Hg$_2$Zn$_3$Se$_3$Te$_2$ (R3m, No. 160), (11$\bar{2}$0) face, slab thickness = 6.3 Å
functional: HSE12
ionisation energy: 5.99 eV

FrLi$_2$As (Pmmn, No. 59), (010) face, slab thickness = 7.0 Å
functional: BLYP
ionisation energy: 2.41 eV

CuTa$_2$O$_6$ (Imm2, No. 44), (100) face, slab thickness = 11.3 Å
functional: HSE06 hybrid DFT
ionisation energy: 7.94 eV

Ga$_2$GeS (I$\bar{4}$2d, No. 122), (110) face, slab thickness = 15.8 Å
functional: OFR2
ionisation energy: 4.93 eV

AlB$_3$As$_4$ (R3m, No. 160), (11$\bar{2}$0) face, slab thickness = 3.5 Å
functional: r²SCAN+SOC
ionisation energy: 5.74 eV

NaBC (P6$_3$/mmc, No. 194), (11$\bar{2}$0) face, slab thickness = 4.2 Å
functional: HISS
ionisation energy: 3.60 eV

BaPdO3 (C2/m), (100) surface, 9.7 Å film
functional: r2SCAN meta-GGA
ionisation energy: 3.98 eV

CaCuSb (P63/mmc), (11-20) surface, 8.8 Å film
functional: HLE17
ionisation energy: 4.72 eV

ZnInAsTe (R3m, No. 160), (11$\bar{2}$0) face, slab thickness = 10.7 Å
functional: optB86b-vdW
ionisation energy: 5.15 eV

Sn$_3$Ge$_2$Si (Cm, No. 8), (010) face, H-terminated 4.3 Å slab
functional: r2SCAN meta-GGA
ionisation energy: 5.07 eV

Hg$_2$InSe (C2/m, No. 12), (110) face, slab thickness = 7.8 Å
functional: DFT (PBEsol)
ionisation energy: 4.71 eV

LaAuO$_3$ (P2$_1$/m, No. 11), (100) face, slab thickness = 7.6 Å
functional: HSE06 hybrid DFT
ionisation energy: 5.18 eV

Tl$_2$TiCl$_2$Br$_4$ (C2/m, No. 12), (001) face, slab thickness = 11.7 Å
functional: DFT (PBEsol)
ionisation energy: 6.50 eV

Ga6SbAs5 (P31m), (10-10) surface, 6.1 Å film
functional: r2SCAN meta-GGA
ionisation energy: 5.41 eV

AuAsO$_3$ (C2/m, No. 12), (100) face, slab thickness = 7.3 Å
functional: HSE06 hybrid DFT
ionisation energy: 6.42 eV

TlHfS$_2$F (P2$_1$/m, No. 11), (010) face, slab thickness = 7.3 Å
functional: r2SCAN meta-GGA
ionisation energy: 6.13 eV

ZrS2Br2, Sb substituting for S (site 1 of 2) in a sheet, 8.33% Sb
functional: HISS
remark: doubtful
ionisation energy: 6.32 eV

CsAcS$_2$ (R3m, No. 160), (11$\bar{2}$0) face, slab thickness = 4.4 Å
functional: DFT (PBEsol)
ionisation energy: 4.40 eV

YInO3 (Pnma), (100) surface, 8.7 Å film
functional: DFT (PBEsol)
ionisation energy: 5.79 eV

ordered Ba$_{0.25}$Ca$_{0.75}$Se (P4/mmm, No. 123), (110) face, slab thickness = 9.2 Å
functional: rev-vdW-DF2
ionisation energy: 4.54 eV

K$_2$MgGeS$_4$ (C2, No. 5), (100) face, slab thickness = 3.5 Å
functional: DFT (PBEsol)
ionisation energy: 5.57 eV

rhombohedral HoOF, (0001) face, slab thickness = 6.3 Å
functional: r2SCAN meta-GGA
ionisation energy: 6.09 eV

CsAuSe$_3$ (C2/c, No. 15), (110) face, slab thickness = 11.0 Å
functional: r2SCAN meta-GGA
ionisation energy: 5.25 eV

CsTl$_2$NbTe$_4$ (I$\bar{4}$2m, No. 121), (001) face, slab thickness = 18.0 Å
functional: DFT-LDA
ionisation energy: 5.51 eV